{"compound": "amorphous GaZnO_x (Ga/Zn = 5/1)", "system": "Ga atom (bonded to 4 O; 3.61 Å from the defect) at an O vacancy (charge +2; the missing O was bonded to 4 Ga; nearest metals Ga at 2.0 Å, Ga at 2.1 Å, Ga at 2.3 Å, Ga at 2.4 Å and Ga at 3.6 Å)", "method": "r2SCAN", "remark": "such values missed their lab check; a learned potential made the glass; the sign means little, as η is near 1", "⁷¹Ga quadrupolar coupling constant C_Q [MHz]": 18.8, "electric-field-gradient (EFG) asymmetry η": 1}
{"compound": "amorphous InGaO_x (In/Ga = 1/1)", "system": "Ga atom (bonded to 4 O at 1.83 to 1.89 Å), quenched structure 5, no defects", "method": "HSE06 on r2SCAN geometries", "remark": "such values missed their lab check; a learned potential made the glass; the sign means little, as η is near 1", "⁷¹Ga quadrupolar coupling constant C_Q [MHz]": -12.4}